| Crystal | Space group | Case | Theory | Remark | Result |
|---|---|---|---|---|---|
| gas-phase oxidative addition Ir(EtCp)(CO) + H2 → IrH2(EtCp)(CO) | - | - | ωB97X-D3(BJ) | - | hydrogen–hydrogen distance for the ruptured bond in the reaction product 1.98 Å; product-state H–H bond order from Mayer analysis (bond broken in the reaction) 0.03; d(Ir–H) of the new bond in the product 1.58 Å; Ir-H Mayer BO (bond formed, product) 0.88; Hirshfeld charge on Ir in the product 0.06 e |
| adsorbed CH2F2 on Ir(211) | - | - | rev-vdW-DF2 | - | change in zero-point energy upon adsorption 0.02 eV; total net Bader charge summed over the adsorbate atoms -0.04 e; adsorption-induced work function shift Δφ for a surface area of 1.09 nm² per adsorbate -0.28 eV; maximum harmonic vibrational wavenumber of the adsorbate 3025 1/cm |
| rutile SnO2 | P42/mnm | interstitial H, charge +1 | r2SCAN | such values missed their lab check | initial-state O 1s core-level binding-energy shift relative to the perfect crystal, averaged over 2 atoms 3.5 Å from the defect center 0.44 eV |
| *CO2 → *CO + *O over Mo(321) | - | - | r²SCAN+rVV10//rev-vdW-DF2 | the same calculation in rev-vdW-DF2 missed its lab check | activation energy from the adsorbed reactant 0.46 eV; energy of the activated complex relative to the reactant in the gas phase -1.88 eV |
| AlN(0001) with a mixed termination of 75% Al–NH2 and 25% Al–NH3, after F replaces 3.0 × 10¹⁴ NH2 per cm² | - | cell area 1.00 nm² | r²SCAN+rVV10 | the polar slab has an unscreened field | vacuum level shift relative to the unmodified surface, referenced to the electrostatic potential deep in the slab 0.50 eV |
| amorphous HfO2 with 6.7 OH per nm² | - | reaction O-H* + Hf(NMe2)4 → O-Hf(NMe2)3* + HNMe2 (Hf(NMe2)4 = tetrakis(dimethylamido)hafnium) at a full inhibitor layer of methanesulfonic acid (bound by MeSO3H + OH* → CH3SO3* + H2O; 4.2 per nm²), less one molecule per cell,, 1.19 nm² cell | r²SCAN+rVV10 | not checked against measurements; an unconfirmed saddle; one patch of a glass that a learned potential made; the reference layer relaxed to a lower form | transition-state energy relative to the separated reactants -0.60 eV; barrier height measured from the adsorbed state 0.30 eV; ΔETS, inhibited minus uninhibited surface, each at its best site 1.46 eV |
| amorphous Ga-Zn-O with Ga:Zn = 1:5 | - | O atom (bonded to 4 Zn; 2.61 Å from the defect) at an O vacancy (charge 0; the missing O was bonded to 4 Zn; nearest metals Zn at 1.5 Å, Zn at 1.6 Å, Zn at 2.3 Å, Zn at 2.4 Å and Zn at 3.6 Å) | LAK on r²SCAN geometries | such values missed their lab check; a learned potential made the glass | nuclear quadrupole coupling constant C_Q of ¹⁷O 1.86 MHz |
| cyclo[C(CCH3)CCHCHCH](ads) → cyclo[C(CCH2)CCHCHCH](ads) + H(ads) over Si-terminated NiSi2 (111) | - | - | harmonic transition-state theory on optB88-vdW//rev-vdW-DF2 | the same calculation in rev-vdW-DF2 missed its lab check on barriers | 200 °C forward rate constant, log10(k/s⁻¹) 1.1; 300 °C forward rate constant, log10(k/s⁻¹) 3.1; 400 °C forward rate constant, log10(k/s⁻¹) 4.5; log₁₀(k_−1/s⁻¹), reverse step, per site with θ = 1 for each reacting adsorbate, T = 300 °C 6.3 |
| CuAl2 | I4/mcm | rhodium diffusing by the vacancy mechanism, Al-substitutional, in a pair with V_Al, rich limits at Δμi = 0 or zero vacancy formation energy, whichever is reached first, without other compounds | optB86b-vdW on r²SCAN geometries | the same calculation in r2SCAN missed its lab check; diffusion in real samples may be far faster | Q with thermal equilibrium vacancies (Cu-rich limit) 1.82 eV; Q with thermal equilibrium vacancies (Al-rich limit) 2.06 eV |
| OH-terminated amorphous SiO2 (4.1 OH nm⁻²) | - | reaction O-[C5H15N2Si]* + HfCl4 → O-HfCl3* + [C5H15N2Si]Cl at a full inhibitor layer of tris(dimethylamino)(methyl)silane (bound by SiMe(NMe2)3 + H* → SiC5H15N2* + C2H7N; 1.4 per nm²), less one molecule per cell,, supercell area of 1.45 nm² | HSE06-D3(BJ)//r²SCAN+rVV10 | not checked against measurements; one patch of a glass that a learned potential made; the slab has a lower form | transition-state energy relative to the separated reactants 0.37 eV; barrier height measured from the adsorbed state 1.91 eV; energy of the adsorbed products relative to the separated reactants -0.58 eV; reaction energy including product desorption, relative to the separated reactants 0.45 eV |
| low-density a-InGaZnO4 (ρ = 4.75 g/cm³) | - | In atom (bonded to 5 O; to 6 O without the defect; 3.03 Å from the defect) at an O vacancy (charge +2; the missing O was bonded to 3 In and 1 Ga; nearest metals In at 2.4 Å, In at 2.6 Å, Ga at 2.7 Å, In at 3.0 Å and Zn at 3.6 Å) | r2SCAN | not checked against measurements; a learned potential made the glass; the structure isn't a minimum in HSE06; includes a lasting rearrangement of the glass; without the cell's charged background, about 0.2 eV higher per unit of positive charge; with the core hole its sign may differ | initial-state contribution to the In 1s binding energy shift from the average over In atoms in the defect-free film 0.30 eV; defect-induced initial-state shift in the In 1s binding energy of the same atom 0.19 eV |
| Ru(0001)-(2×2) with 0.25 ML of O in hcp sites | - | Mo atom (in ClMoO2; bonded to 2 O and Cl, and to O of the surface) of reacted MoO2Cl2 (split into ClMoO2 (on O and Ru) and Cl (on Ru)), surface coverage 0.99 nm⁻² | r²SCAN+rVV10 | other products may be lower | distance from Mo to its nearest bonded O neighbour 1.75 Å; largest bond length d(Mo–O) 1.79 Å; Mo-Cl bond distance 2.27 Å; length of the Mo-O bond to the substrate 1.94 Å; Δz above the uppermost heavy atom of the adsorbate-free surface 1.2 Å |
| amorphous Al2O3 on amorphous InGaZn4O7 | - | Al atom (bonded to 4 O at 1.70 to 1.79 Å; 5.5 Å into the amorphous Al2O3 from the interface) in a stack | PBEsol ΔSCF on HSE06 geometries | atoms' shifts narrowly missed their lab check; one small model of the interface; the frozen core made Al's shifts 12% off in test molecules | Al 2p core-electron binding energy shift (ΔCEBE), with the a-Al2O3 interior average set to zero -0.36 eV; initial-state ΔBE(Al 2p) vs. mean line in the a-Al2O3 interior -0.38 eV; final-state contribution to the Al 2p core-level shift relative to the mean line inside the amorphous Al2O3 0.02 eV |
| Ca-substituted Pbca Hf0.5Zr0.5O2 (antipolar orthorhombic), Ca/(all cations) = 3.12%, compensating O vacancy site fraction = 1.56% | - | lattice-matched to the polar phase's (111) plane under +1% biaxial strain, own minimum-energy orientation, cation disorder from a single Zr16Hf15CaO63 SQS | PBEsol | not checked against measurements | short lattice constant of the pseudocubic cell 5.046 Å; intermediate edge length of the pseudocubic cell 5.097 Å; longest pseudocubic axis 5.267 Å |
| fcc Rh(111)/Cl (12.4 atoms/nm²)/fcc Rh(111) interface | - | written from bottom to top, close-packed rows parallel, upper lead a twin of the lower | r2SCAN | an idealized interface | average Bader charge of Cl atoms in the interlayer -0.41 e; minimum Cl-Rh distance 2.35 Å |
| bare, unpassivated (110) NiAl | - | surface Ni atom (bonded to 6 Al and 3 Ni, and to C and Ni of the adsorbate; level with the adsorbate-free surface's top heavy atom; one of 2 alike) beside intact adsorbed Ni(CO)4, surface coverage 1.08 nm⁻² | RPBE ΔSCF on r²SCAN+rVV10 geometries | its lab check passed, but had no case like this; partly dissociated, with a bond stretched by over 18%; at best metastable, as a reacted form is lower | EB(Ni 2p3/2) (EF = 0, calibrated to one experimental line) 853.65 eV; ΔBE(Ni 2p3/2) vs. the substrate peak 0.78 eV |
| Si2N2O | Cmc21 | Sn on Si's site, charge -1, spin 1/2, about C1 symmetry | PBEsol on HSE06 geometries | this charge is never the stable one | combined contribution of all nitrogen atoms to the net spin magnetisation 0.31 electrons; combined contribution of all oxygen atoms to the net spin magnetisation 0.23 electrons; combined contribution of all silicon atoms to the net spin magnetisation 0.05 electrons; combined contribution of all tin atoms to the net spin magnetisation 0.40 electrons |
| amorphous In-Ga oxide (In:Ga = 1:1) | - | Ga atom (bonded to 5 O; 3.96 Å from the defect) at interstitial H (charge -1; as H on metal; nearest metals Ga at 1.7 Å, In at 2.0 Å, In at 2.7 Å, Ga at 3.0 Å and In at 3.6 Å) | r2SCAN | not checked against measurements; a learned potential made the glass; usually not the lowest form at this charge; without the cell's charged background, about 0.2 eV higher per unit of positive charge; with the core hole its sign may differ | initial-state contribution to the Ga 1s binding energy shift from the average over Ga atoms in the defect-free film -0.20 eV; defect-induced initial-state shift in the Ga 1s binding energy of the same atom 0.08 eV |
| α-AlF3(01-12) carrying one AlF3 adspecies | - | reaction Al* + F* + HCl(g) → AlCl* + HF(g) at the added Al atom (originally bonded to 5 F), cell area 1.92 nm² | HSE06-D3(BJ)//r²SCAN+rVV10 | not checked against measurements | ligand uptake energy (negative = exothermic) 0.22 eV |
| gas-phase dissociative electron attachment e⁻ + Fe(iPr-amd) → Fe + iPr-amd⁻ | - | iPr-amd: N,N'-diisopropylacetamidinato | r²SCAN-D4//ωB97X-D3(BJ) | not checked against measurements; a ground state's spin is unsure | thermochemical reaction threshold ΔE(0 K) 1.31 eV |
| gas-phase SnH2 fragmenting into SnH and atomic hydrogen | - | - | PBE0-D3(BJ)//ωB97X-D3(BJ) | not checked against measurements | 0 K bond dissociation energy 2.49 eV |
| gas-phase dissociative electron attachment e⁻ + Sn(tBu)(NMe2)3 → Sn(tBu)(NMe2)2⁻ + NMe2 | - | - | ωB97M-V//ωB97X-D3(BJ) | not checked against measurements | thermochemical reaction threshold ΔE(0 K) 0.44 eV |
| Si(100)-(2×1):H with one H on each dimer atom | - | etch step (*Si)2(*SiH)SiF + H2O(g) → (*Si)2SiF(OH) + *SiH2 (H2O breaking the Si-Si dimer bond), cell area 1.18 nm² | ωB97M-V//r²SCAN+rVV10 | not checked against measurements | binding energy of the reactant on the surface before reaction (negative if bound) -0.29 eV; energy change from the separated reactants to the product -1.23 eV |
| 1H-MoTe2 monolayer, free-standing, with one top-side Te point vacancy and one Ru atom | - | activated state for permeation through the membrane | r²SCAN+rVV10 | - | deformation energy, E_def, of the 2D sheet 2.12 eV |
| O vacancy–NH complex near the amorphous SiO2/amorphous InGaZnO4 interface (model 2) | - | 1.7 Å deep in a-SiO2, measured from interface 1 | r2SCAN | one site in one model; this method missed its lab check | N-H bond length, charge state 0 1.017 Å; nitrogen–hydrogen harmonic stretching wavenumber, charge state 0 3485 1/cm; N-H stretch wavenumber with anharmonic correction, charge 0 3339 1/cm; harmonic ν(N-D) at q = 0 2547 1/cm; anharmonic N-D stretch wavenumber at charge state 0 2468 1/cm |
| amorphous Al2O3 with 7.2 OH per nm² | - | reaction Hf(MeCp)2Me(OMe) → Hf(MeCp)2(OMe)* + Me* (Hf(MeCp)2Me(OMe) = methoxo(methyl)bis(methylcyclopentadienyl)hafnium), 2.22 nm² cell | r²SCAN+rVV10 | one patch of a glass that a learned potential made; other bonds change too; the slab has a lower form | length of the new Hf-O bond in the product 2.12 Å; length of the new C-Al bond in the product 2.00 Å |
| aqueous conversion of [Ru(OH)4(H2O)2]⁻ (octahedral, doublet) to [Ru(OH)4]⁻ (square planar, quartet) | - | water gained or lost referenced to the liquid | r²SCAN-D4/SMD//B3LYP-D4 with no outer waters | not checked against measurements | standard free energy change ΔG° at 25 °C -45.1 kJ mol⁻¹ |
| amorphous In-Zn oxide (In:Zn = 1:1) | - | O atom (bonded to 2 In and 2 Zn at 1.99 to 2.24 Å), defect-free, quenched sample 2 | r2SCAN | such values missed their lab check; a learned potential made the glass | nuclear quadrupole coupling constant C_Q of ¹⁷O -1.51 MHz; asymmetry ηQ of the quadrupole coupling tensor 0.52 |
| free-standing (101) slab of tetragonal (P42/nmc) Hf0.5Zr0.5O2 with 5 cation layers | - | indexed using lattice parameters 3.6, 3.6 and 5.2 Å, Hf planes alternating with Zr planes, 1 exchange(s) of type O → 2 F per 45 Å² on each of the two surfaces | r²SCAN+rVV10 | not checked against measurements | mean QTAIM charge of the cations in cation plane 1 from the surface with the higher vacuum level 2.68 e; mean QTAIM charge of the cations in cation plane 2 from the surface with the higher vacuum level 2.68 e; mean QTAIM charge of the cations in cation plane 3 from the surface with the higher vacuum level 2.68 e; mean QTAIM charge of the cations in cation plane 4 from the surface with the higher vacuum level 2.68 e; mean QTAIM charge of the cations in cation plane 5 from the surface with the higher vacuum level 2.68 e |
| interstitial O in a stack of amorphous HfO2 between TiN(111) electrodes with 5.2 more O per nm² | - | 1.3 Å from the electrode's outer plane at interface 1, 8.6×10¹³ per cm² | HSE06 | one site in one model; the defect moves or rebonds away from this site; run without spin | ΔN_Bader of the electrode due to the defect (positive for electrons gained) -0.79; net Bader charge of the O atom -1.41 e |
| Ge(100)-(2×1), with one H on each dimer atom | - | band of the rock of CH2 bonded to C and N (mixed with the rock of CH3 bonded to C; the lower in wavenumber of 2 such; 2 modes per cell) at the reacting site after the step Ge-H* + Hf(NEtMe)4 → Ge-Hf(NEtMe)3* + HNEtMe, 1.3 nm² cell | r²SCAN+rVV10 | the product may have lower forms | lowest harmonic frequency in the band 803 1/cm; harmonic wave number of the uppermost mode in the band 812 1/cm |
| Mn–Tl pair (neutral atoms, isolated) | - | state: lowest found, ratio: interaction energy / unscreened nuclear repulsion energy | scalar-relativistic r²SCAN | not checked against measurements; lacks spin-orbit coupling, which matters here | screening function φ(1 Å) 0.00625; screening function φ(1.1 Å) 0.00453; screening function φ(1.2 Å) 0.00330; screening function φ(1.3 Å) 0.00241; screening function φ(1.4 Å) 0.00174; screening function φ(1.5 Å) 0.00124 |